Calculated properties

Formula, Symmetry, Case, Method, Remark, Result
LaMgB3O7, "Cmme, orthorhombic", electrons, r²SCAN + spin-orbit coupling, -, "S (900 K, doping 1e+18 cm⁻³) -798 μV/K; S (900 K, doping 1e+19 cm⁻³) -600 μV/K; S (900 K, doping 1e+20 cm⁻³) -402 μV/K; S (900 K, doping 1e+21 cm⁻³) -201 μV/K"
olivine-type Ca2SnS4, -, holes, HSE06 + spin-orbit coupling, -, "S (900 K, doping 1e+18 cm⁻³) 721 μV/K; S (900 K, doping 1e+19 cm⁻³) 523 μV/K; S (900 K, doping 1e+20 cm⁻³) 328 μV/K; S (900 K, doping 1e+21 cm⁻³) 148 μV/K"
Ba2B10O17, "P-1, triclinic", holes, r²SCAN + spin-orbit coupling, "The holes are so heavy that they may hop rather than move in bands, which the calculation assumes", "S (900 K, doping 1e+18 cm⁻³) 786 μV/K; S (900 K, doping 1e+19 cm⁻³) 588 μV/K; S (900 K, doping 1e+20 cm⁻³) 389 μV/K; S (900 K, doping 1e+21 cm⁻³) 190 μV/K"
BaGeTeO6, "P-6c2, hexagonal", electrons, HSE06 + spin-orbit coupling, -, "S (900 K, doping 1e+18 cm⁻³) -550 μV/K; S (900 K, doping 1e+19 cm⁻³) -353 μV/K; S (900 K, doping 1e+20 cm⁻³) -170 μV/K"
Li2Si, "R-3m, rhombohedral", holes, r²SCAN + spin-orbit coupling, "The undoped crystal's own electrons and holes change the coefficient by 10 μV/K or more up to 10²¹ per cm³ at 300 K, up to 10²¹ at 600 K and up to 10²¹ at 900 K, and the second set's often at heavier doping and lower temperature too. Those values, of which some even have their sign reversed, hang on the overlap, and on giving electrons and holes the same relaxation time. r2SCAN can close a real gap. HSE06 gives these bands no gap", "S (900 K, doping 1e+18 cm⁻³) -8 μV/K; S (900 K, doping 1e+19 cm⁻³) -8 μV/K; S (900 K, doping 1e+20 cm⁻³) -8 μV/K; S (900 K, doping 1e+21 cm⁻³) -9 μV/K"
SrAgScSe3, "P21/m, monoclinic", electrons, r²SCAN + spin-orbit coupling, "The undoped crystal's own electrons and holes change the coefficient by 10 μV/K or more up to 10¹⁸ per cm³ at 900 K, and the second set's often at heavier doping and lower temperature too. Those values hang on the gap, and on giving electrons and holes the same relaxation time. r2SCAN usually makes a gap too narrow. HSE06 gives these bands a gap of 1.40 eV", "S (900 K, doping 1e+18 cm⁻³) -471 μV/K; S (900 K, doping 1e+19 cm⁻³) -394 μV/K; S (900 K, doping 1e+20 cm⁻³) -205 μV/K; S (900 K, doping 1e+21 cm⁻³) -59 μV/K"
Mg6CdZnO8, "P4/mmm, tetragonal", holes, r²SCAN + spin-orbit coupling, -, "S (900 K, doping 1e+18 cm⁻³) 610 μV/K; S (900 K, doping 1e+19 cm⁻³) 411 μV/K; S (900 K, doping 1e+20 cm⁻³) 213 μV/K; S (900 K, doping 1e+21 cm⁻³) 43 μV/K"
C2H8NNaO6P2, P-1, holes, HSE06 + spin-orbit coupling, -, "S (900 K, doping 1e+18 cm⁻³) 762 μV/K; S (900 K, doping 1e+19 cm⁻³) 563 μV/K; S (900 K, doping 1e+20 cm⁻³) 365 μV/K; S (900 K, doping 1e+21 cm⁻³) 168 μV/K"
SrCu2GeS4, "P3221, trigonal", holes, HSE06 + spin-orbit coupling, -, "S (900 K, doping 1e+18 cm⁻³) 668 μV/K; S (900 K, doping 1e+19 cm⁻³) 470 μV/K; S (900 K, doping 1e+20 cm⁻³) 277 μV/K; S (900 K, doping 1e+21 cm⁻³) 117 μV/K"
tetragonal LaOCl, -, electrons, HSE06 + spin-orbit coupling, -, "S (900 K, doping 1e+18 cm⁻³) -572 μV/K; S (900 K, doping 1e+19 cm⁻³) -374 μV/K; S (900 K, doping 1e+20 cm⁻³) -188 μV/K"
BaSiO3, R-3m, holes, HSE06 + spin-orbit coupling, -, "S (900 K, doping 1e+18 cm⁻³) 740 μV/K; S (900 K, doping 1e+19 cm⁻³) 542 μV/K; S (900 K, doping 1e+20 cm⁻³) 346 μV/K; S (900 K, doping 1e+21 cm⁻³) 165 μV/K"
Fe(C4H4N8)(SCN)2·2H2O, P-1, electrons, HSE06 + spin-orbit coupling, "The electrons are so heavy that they may hop rather than move in bands, which the calculation assumes", "S (900 K, doping 1e+18 cm⁻³) -748 μV/K; S (900 K, doping 1e+19 cm⁻³) -550 μV/K; S (900 K, doping 1e+20 cm⁻³) -351 μV/K; S (900 K, doping 1e+21 cm⁻³) -140 μV/K"